Calculated properties

MACE-MPA-0 (machine-learned potential) predicts that trigonal Ag2PbAsI (space group P3m1, #156) (+1.5% biaxial strain in the (0001) plane, other dimensions held) has an E_strain of 2.856 meV per atom and an average in-plane stress (tensile positive) of 0.993 GPa.

DFT-HSE06 gives h-ScN (space group P63/mmc, #194) a calculated minimum direct band gap of 2.288 eV. In experiments on ScN (rock-salt, Fm-3m), the smallest direct gap is 2.1 eV.

DFT (LDA) gives orthorhombic BaSrZrPbO6 (space group Pmmm, #47) (remark: doubtful) a hole effective mass (harmonic mean over directions) of 1.129 m_e.

DFT-PBEsol predicts that matlockite (PbFCl) (at 2 GPa) has an electron effective mass of 0.40 m_e.

HSE06@PBE gives orthorhombic SnSi2O6 (space group C222, #21) a calculated energy gap of 5.15 eV.

vdW-DF-C09 gives cubic CsKTeCl6 (space group F-43m, #216) a mean atomic volume of 27.8 A^3/atom.

DFT-r2SCAN gives hexagonal TiSiO4 (space group P63mc, #186) (on the lattice of SnSiO4) (remark: doubtful) a hole effective mass (harmonic mean over directions) of 1.958 m_e.

LAK predicts that rhombohedral Mn3SO6 (space group R3, #146) has a net magnetization of 0.50 μB per atom.

PBE0@PBE gives a sheet of YCl3 an electron affinity (EA) of 2.22 eV.

HSE06@PBE predicts that LiInSeTe (space group I212121) (+0.75% biaxial strain in the (001) plane) has a calculated energy gap of 2.13 eV.

rev-vdW-DF2 gives orthorhombic ReMo3Te8 (space group Imm2, #44) a formation energy of -0.15 eV/atom.

rSCAN gives Sb (space group Pm-3m) (at 3 GPa) a DOS within ~0.2 eV of EF of 0.453 states/eV per atom and an average vF of 16.34 10⁵ m/s.

HSE06@PBE gives tetragonal BAlN2 (space group P-4m2, #115) (-1.5% biaxial strain in the (001) plane) a calculated minimum direct band gap of 4.575 eV.

DFT-PBE predicts that monoclinic In2GaAlO6 (space group Cm, #8) (+1% biaxial strain in the (001) plane) has a mean atomic volume of 12.4 A^3/atom.

rev-vdW-DF2 predicts that tetragonal LiBiO2 (space group P4mm, #99) has a density ρ of 7.291 g/cm³, an average nearest-neighbour interatomic distance of 2.058 Å, a lattice parameter along the a axis of 3.952 Å, a cell length c of 3.615 Å and an average of the 4 shortest interatomic distances from the Bi site of 2.244 Å.

DFT-PBE gives Zr2Nb3CN4 (space group Immm) a mean atomic volume of 11.5 A^3/atom.